Computed values

Crystal	Space group	Functional	Result
tetragonal TaRh2Zn	P4/mmm	DFT-HSE06	elastic-constant Debye temperature TD 275.6 K
rhombohedral Li3VS3Se	R3m	DFT-PBEsol	me* 2.07 m_0